Calculated properties

Crystal & Space group & Case & Method & net spin magnetic moment per atom [μB per atom] \\
\hline
LaTi$_{0.375}$Ga$_{0.625}$O$_{3}$ & Pnma & chemically disordered alloy & r²SCAN+U & 0.00 \\
Sc$_{0.25}$Cr$_{0.75}$N & Fm$\bar{3}$m & chemically disordered alloy & r²SCAN & 0.00 \\